Simulation summary

compound & symmetry & system & method & remark & result \\
\hline
Ca2Zn2As3 & P-1 & neutral point defect As_{Ca} (10-fold site), supercell size: 28 atoms, reference: pure elements & OFR2 & doubtful: it includes the strain energy of another functional's geometry & formation energy 4.13 eV \\
RuIr2Co & I4/mmm & (100)-oriented surface, t_film = 5.6 Å & N12 & doubtful: the cells may be in different spin or electronic states, so their differences needn't come from the stated change & magnetic moment 0.02 μB per atom \\
Sc4In3AlN8 & Pm & - & DFT (PBEsol) & - & theoretical largest energy gap near the Fermi level 1.110 eV; theoretical highest occupied to lowest unoccupied eigenvalue gap 1.110 eV \\
LaO2 & P-1 & - & vdW-DF2 & doubtful: it includes the strain energy of another functional's geometry & formation enthalpy -3.15 eV per atom \\
ordered In0.2Al0.8P & I-4 & - & AM05 & - & direction-averaged hole mass mh (harmonic mean) 0.313 m_0 \\
MgZr2Au3 & P4/mmm & - & SevenNet-0 (machine-learned potential) & - & formation enthalpy -0.54 eV per atom \\
θ-manganese mononitride & I4/mmm & point defect Zn_{Mn}, 1 out of 16 & DFT (PBEsol) & - & substitution energy E_sub 1.32 eV \\
CdZn2O3 & P21 & neutral O interstitial, 24-atom cell & DFT (r2SCAN) & - & maximum host-atom displacement 0.955 Å \\
YAgAl2 & C2/m & - & hybrid DFT (HSE06) & - & average DOS within approximately ±0.4 eV of the Fermi level 0.426 states/eV per atom \\
ordered Cd0.5Zn0.5S0.75Te0.25 & R3m & - & B3LYP & - & theoretical largest energy gap near the Fermi level 0.834 eV; theoretical highest occupied to lowest unoccupied eigenvalue gap 0.834 eV \\
ordered Cs0.25Rb0.75SrSb & I4mm & - & hybrid DFT (HSE06) & - & V/N 46.7 Å³/atom \\
MgCd2CuO4 & Cmmm & - & DFT (PBEsol) & - & V/N 11.7 Å³/atom \\
Pb2CdS3 & P-3m1 & point defect Te_{S} (next to 3 Cd and 3 Pb), 1 out of 27 & DFT (r2SCAN) & - & unit cell dimension a 4.118 Å; cell parameter along the c axis 10.11 Å; ⟨d⟩ from the doped site to its 6 NNs 3.049 Å; relative change in volume per atom 1.419 % \\
Sr2Cu6As5 & I4/mmm & neutral point defect Sr_{i}, supercell size: 26 atoms, reference: pure elements & r2SCAN+SOC & doubtful: it includes the strain energy of another functional's geometry & formation energy 1.70 eV \\
CaPb15Se16 & Im-3m & - & hybrid DFT (HSE06) & - & theoretical largest energy gap near the Fermi level 0.837 eV; theoretical highest occupied to lowest unoccupied eigenvalue gap 0.837 eV \\
Sr2CaAg3 & P-3m1 & - & PET-OMAD-S (machine-learned potential) & without LO-TO splitting & highest phonon wavenumber at q = 0 (without LO–TO splitting) 161 cm⁻¹ \\